DFT results

r²SCAN gives the Ge5C(11-20) surface in P3m1 (5.7-Å-thick slab) a surface energy γ of 0.65 J m⁻².
PBE+D3(BJ) gives a substitutional P impurity at the Se site in beta-AuSe (substituted fraction x = 1/18) a substitutional energy of 0.62 eV.
r²SCAN predicts that In2Ga3AsN4 in P1 has an atomic volume of 14.8 Å^3/atom.
r²SCAN predicts that neutral Zr on the Hf site (8-fold site) in ZrHf3O8 in I-42m (24-atom supercell) has a mean outward displacement of first-shell atoms from the defect site of 0.012 angstrom and a max. displacement of host atoms of 0.022 angstrom.
PET-OMat-S (machine-learned potential) gives a neutral S monovacancy in Janus PtSSe in P3m1 (27-atom simulation cell, with respect to the elemental phases) (remark: doubtful: it includes the strain energy of another functional's geometry) a defect formation enthalpy ΔH_f of 1.49 eV.
HSE predicts that a two-dimensional (2D) nanosheet of GeSb2S2Te2 in R3m (1 layer thick) has a calculated minimum direct energy gap of 1.200 eV.
r²SCAN gives Br substituting for S (next to 1 Ge and 2 Sn) in SnGeS3Se in C2/m (1 in 12) a calculated maximum bandgap in the neighbourhood of the Fermi energy of 0.408 eV and a calculated HOMO-LUMO gap of 0.000 eV.
GGA-PBE gives a two-dimensional (2D) nanosheet of BiSbSe3 a CBM depth below vacuum of 5.01 eV.
revPBE predicts that cubic spinel In2ZnS4 has a conduction-band effective mass of 0.11 m_e.
PBE+D3(BJ) gives a two-dimensional (2D) nanosheet of bulk Janus 3R-MoSSe (1 layer thick) (remark: doubtful) an IP of 5.24 eV.
HSE06@PBE gives a two-dimensional (2D) nanosheet of Mo3SeS2Te3 (remark: doubtful) a CBM depth below vacuum of 3.08 eV.
r²SCAN gives the AgInTe2(100) surface in P-421m (14.7-Å-thick slab) a CBM depth below vacuum of 4.23 eV.